Calculated properties

At the r²SCAN+rVV10 level, YScI6 [No. 5] shows a cell volume per atom of 40.4 Å³ per atom.